First-principles data

With transition-state theory on rev-vdW-DF2//r2SCAN+rVV10, we obtain for the reaction O-La(iPrCp)2* + O3 → O-La(iPrCp)(iPrCpO3)* (oxidant's insertion; following O-H* + La(iPrCp)3 → O-La(iPrCp)2* + iPrCpH; the grafted La is bonded to two O and two OH of the surface) on α-cristobalite SiO2(101) with 4.9 single silanols per nm² (1.63 nm² cell) (remark: not checked against measurements; a barrierless path may exist; a higher saddle may lie on the way; one determinant describes ozone poorly; the reference surface relaxed to a lower form) a log10 of the reaction rate per free site in s⁻¹ from the gas at 1 Torr and 100 °C of 0.4, a log10 of the reaction rate per free site in s⁻¹ from the gas at 1 Torr and 200 °C of 0.6, a log10 of the reaction rate per free site in s⁻¹ from the gas at 1 Torr and 300 °C of 0.7 and a log10 of the reaction rate per free site in s⁻¹ from the gas at 1 Torr and 400 °C of 0.9.